First-principles data

formula, space group, theory, remark, ΔE_mix vs. P3m1 ZrPtS3Se and P3m1 HfPtS3Se [meV atom⁻¹]
HfZrPt2S6Se2, Cm, revTPSS, doubtful: it includes the strain energy of another functional's geometry, 0.209